Computed values

Formula, Space group, System, Method, Remark, Result
Co₂HfSi₂, "I4/mmm, no. 139", +2.4% biaxial strain in the (001) plane, PBEsol, -, volume per atom 13.3 Å³/atom
NaCaBr3, Pm-3m, -, LDA, -, hole conductivity effective mass (directional harmonic mean) 1.383 mₑ
Bi3SbSe3Te3, Pm, -, PBE+D3(BJ), without LO-TO splitting, top zone-centre optical mode 168 cm^-1
HfCoSi₄, "Amm2, no. 38", -, PBEsol, -, formation energy per atom -0.37 eV/atom
SnMgS₂, "I4mm, no. 107", -, PBE+D3(BJ), -, volume per atom 21.1 Å³/atom
ZrTiGe₂Se₈, "Immm, no. 71", -, SCAN, doubtful: it includes the strain energy of another functional's geometry, formation energy per atom -0.57 eV/atom
Cd₂ZnTe₃, "I4̄m2, no. 119", -2% biaxial strain in the (001) plane, MACE-MPA-0 (machine-learned potential), -, E_strain 3.364 meV per atom; avg. in-plane stress (+ = tension) -0.801 GPa
HfSiC₂, "P6₃mc, no. 186", -, HSE06@PBE, -, calculated Eg 1.88 eV
TaNbO₅, "Pmc2₁, no. 26", +3% biaxial strain in the (010) plane, PBE, -, volume per atom 18.9 Å³/atom
rock-salt YAs, -, -, LDA, without LO-TO splitting, top zone-centre optical mode 196 cm^-1
SnSSe, "Cc, no. 9", -1.6% uniaxial strain along [010], LDA, -, calculated Eg^dir 1.303 eV
BeSO₄, "I4̄, no. 82", -, r2SCANh, -, calculated Eg^dir 9.014 eV